r²SCAN gives Mg2Co3Ni [P63/mmc] a total magnetic moment per atom of 0.84 Bohr magnetons per atom.